Simulation summary

With r²SCAN, we obtain for a Ga atom (bonded to 4 O; 3.59 Å from the defect) at an O vacancy (charge +2; the missing O was bonded to 2 Ga and 1 Zn; nearest metals Zn at 1.8 Å, Ga at 2.1 Å, Ga at 2.6 Å, Zn at 3.0 Å and Ga at 3.3 Å) in amorphous Ga-Zn-O with Ga:Zn = 2:1 (remark: not checked against measurements; a learned potential made the glass; without the cell's charged background, about 0.2 eV higher per unit of positive charge; with the core hole its sign may differ) a Ga 1s binding energy shift in the initial-state approximation, relative to the Ga mean in the pristine film of -0.18 eV and a Ga 1s binding energy shift in the initial-state approximation, relative to the same atom without the defect of -0.13 eV.